formula, space group, system, method, result
Ti6CuTe2, P-62m, "(10-10) surface, 6.1 Å film", PBEsol, vacuum work function 3.72 eV
scandium gallium aluminum oxide ScGa2AlO6, C2/c, "(001) slab, film 7.7 angstroms in thickness", HSE06, ionization potential 7.49 eV
yttrium scandium indium nitride YSc2In3N6, P4/mmm, "La_Y defect, 1-in-4 replacement", LDA, computed energy gap between occupied and unoccupied states 0.025 eV
hafnium tin sulfide HfSn2S6, C2/m, "nanosheet, 1-layer", rev-vdW-DF2, electron affinity (EA) 5.82 eV